Computed values

* LaIr₂GaGe (space group P4/nmm), neutral Ga-on-Ge antisite (GaGe), supercell of 30 atoms: r²SCAN+SOC density of states within about 0.4 eV of the Fermi energy 0.525 states/eV per atom
* Ba₄LaSn₃O₁₂ (space group Im-3m), Ge incorporated on the Sn sublattice (GeSn), 1 out of 6: r2SCAN meta-GGA cell parameter a 8.482 Å, average distance from the dopant site to its 6 nearest neighbors 1.957 Å, atomic volume change ΔΩ/Ω0 -1.914 %
* VNICl₃ (space group P-1), two-dimensional crystal, 2-layer stack: r²SCAN+D3(BJ) electron affinity χ 5.51 eV
* V₂MoPd(110) surface (space group P4/mmm), 8.7-Å-thick slab: r2SCAN meta-GGA mean nearest-neighbour distance 2.510 Å, distance between the top and bottom atomic planes of the slab 6.419 Å, minimum nearest-neighbour distance 2.474 Å
* BeCd₂HgTe₄ (space group I-42m): DFT (PBEsol) hole effective mass (harmonic mean over directions) 0.159 m₀, G_Hill 18.31 GPa, isotropic Young's modulus in the Voigt–Reuss–Hill (VRH) scheme 48.44 GPa, elastic tensor component C11 61.08 GPa, elastic tensor component C12 37.77 GPa, elastic tensor component C13 37.92 GPa
* AlB2-type MgB₂(10-11) surface (space group P6/mmm), 8.5-Å-thick slab: r²SCAN+rVV10 workfunction 3.54 eV
* MoIr₄Cu₃Al₄ (space group C2): r2SCAN meta-GGA density of states within about 0.4 eV of the Fermi energy 0.454 states/eV per atom
* Na₂MoWIn₄F₁₂ (space group I4/mmm): r2SCAN meta-GGA (remark: doubtful: the cells may be in different spin or electronic states, so their differences needn't come from the stated change) V/N 15.9 Å3/atom
* CsCr₅S₈ (space group C2/m), neutral vacant Cr site (VCr) (site 3 of 3), 28-atom cell, chemical potentials of the pure elements: HSE06 hybrid DFT (remark: not the ground state; doubtful: it includes the strain energy of another functional's geometry) ΔEf 5.38 eV
* La₃AuGa₃Ge₂(10-10) surface (space group P-62m), 12.6-Å-thick slab: vdW-DF2 density of states within about 0.2 eV of the Fermi energy 0.470 states/eV per atom
* CuGa3P2Se2 (space group P-4m2): DFT (PBEsol) ΔEf -0.43 eV per atom
* NbAu₂Ag(110) surface (space group P4/mmm), 8.1-Å-thick slab: r2SCAN meta-GGA mean nearest-neighbour distance 2.834 Å, distance between the top and bottom atomic planes of the slab 6.252 Å, minimum nearest-neighbour distance 2.783 Å
* La₂IrNi₄Sb₃ (space group P-4m2): SOGGA ΔEf -0.60 eV per atom
* Co2Cu5 (space group R-3m), (11-20) surface, 3.7 Å film: DFT-LDA workfunction 4.43 eV
* La₂CoNiN (space group P4/mmm): HSE06 hybrid DFT density of states within about 0.4 eV of the Fermi energy 0.404 states/eV per atom
* CdI2-type SiS₂ (space group P-3m1), Nb incorporated on the Si sublattice (NbSi), 11.1% Nb-doped: MS1 net μ_spin per cell 0.999 Bohr magnetons, maximum spin magnetic moment on a single atom 0.608 Bohr magnetons